With r²SCAN+rVV10, we obtain for triclinic C$_{18}$H$_{34}$N$_{4}$O$_{10}$U [P-1] a minimum H–C interatomic distance of 1.09 angstrom, a minimum N–O interatomic distance of 1.21 angstrom, a minimum C–O interatomic distance of 1.26 angstrom, a minimum N–C interatomic distance of 1.33 angstrom and a minimum U–O interatomic distance of 1.78 angstrom. With r²SCAN+rVV10, we obtain for monoclinic cesium rubidium indium oxide (Cs$_{2}$RbInO$_{3}$) [C2/m] a minimum In–O interatomic distance of 2.04 angstrom, a minimum Rb–O interatomic distance of 2.72 angstrom and a minimum Cs–O interatomic distance of 2.86 angstrom. Calculations on monoclinic zirconium titanium indium nitride (Zr$_{2}$Ti$_{4}$In$_{3}$N$_{3}$) [C2/c] with r2SCAN yield a minimum Ti–N interatomic distance of 2.10 angstrom, a minimum Zr–N interatomic distance of 2.25 angstrom and a d$_{NN}$(In–In) of 3.00 angstrom. With r²SCAN+rVV10, we obtain for K2PbCu2Br6 [C2/m] a minimum Cu–Br interatomic distance of 2.35 angstrom, a minimum Pb–Br interatomic distance of 3.00 angstrom and a minimum K–Br interatomic distance of 3.23 angstrom. With r²SCAN+rVV10, we obtain for monoclinic rubidium gold plutonium selenide (Rb$_{2}$Au$_{2}$PuSe$_{4}$) [C2/m] a minimum Au–Se interatomic distance of 2.58 angstrom, a minimum Pu–Se interatomic distance of 2.87 angstrom and a minimum Rb–Se interatomic distance of 3.39 angstrom. Calculations on monoclinic rubidium silver protactinium selenide (Rb$_{2}$Ag$_{2}$PaSe$_{4}$) [C2/m] with r²SCAN+rVV10 yield a minimum Ag–Se interatomic distance of 2.65 angstrom, a minimum Pa–Se interatomic distance of 2.88 angstrom and a minimum Rb–Se interatomic distance of 3.44 angstrom. Calculations on monoclinic intermetallic Ca$_{3}$ZnIn$_{3}$ [C2/m] with r2SCAN yield a minimum Zn–In interatomic distance of 2.69 angstrom, a d$_{NN}$(In–In) of 2.92 angstrom and a minimum Ca–In interatomic distance of 3.25 angstrom. With r²SCAN+rVV10, we obtain for rhombohedral potassium tin bromide (K$_{6}$SnBr$_{8}$) [R-3] a minimum Sn–Br interatomic distance of 2.98 angstrom and a minimum K–Br interatomic distance of 3.26 angstrom.